Within r2SCAN, rhombohedral Ir$_4$Sb$_4$TeS$_3$ in R3 is found to have an optical absorption threshold at 10 per micron of 1.942 eV, an optical reflectivity at a wavelength of 589 nm of 46.60 %, a 589 nm refractive index of 5.179, an extinction coefficient k at 589 nm of 0.784, a 193 nm refractive index of 1.878 and an extinction coefficient k at 193 nm of 2.478.
cubic Ti₄Co₃IrBi₄ in P-43m, no. 215 was studied in HSE06, where its optical absorption threshold at 10 per micron equals 2.213 eV, its optical reflectivity at a wavelength of 589 nm equals 47.11 %, its extinction coefficient k at 589 nm equals 0.197, its 193 nm refractive index equals 1.860 and its extinction coefficient k at 193 nm equals 2.526.
rhombohedral KTlC$_2$O$_6$ in R$\bar{3}$ was studied in PBEsol, where its optical absorption threshold at 10 per micron equals 2.991 eV, its optical reflectivity at a wavelength of 589 nm equals 12.53 %, its 589 nm refractive index equals 2.096, its extinction coefficient k at 589 nm equals 0.000, its 193 nm refractive index equals 2.097 and its extinction coefficient k at 193 nm equals 0.366.
tetragonal Al$_2$GeS in I$\bar{4}$2d (under 2 GPa) was studied in B1WC, where its optical absorption threshold at 10 per micron equals 2.892 eV, its optical reflectivity at a wavelength of 589 nm equals 28.54 %, its 589 nm refractive index equals 3.294, its extinction coefficient k at 589 nm equals 0.001, its 193 nm refractive index equals 1.809 and its extinction coefficient k at 193 nm equals 2.422.